| Formula | Symmetry | Case | Method | Remark | Direction-averaged hole mass m$_{h}$ (harmonic mean) [mₑ] |
|---|---|---|---|---|---|
| Fr2PdBr6 | Fm-3m | - | PBEsol | doubtful | 1.392 |
| InSb$_{3}$S$_{6}$ | No. 36 | freestanding sheet, layer number N = 1 | r²SCAN | - | 1.321 |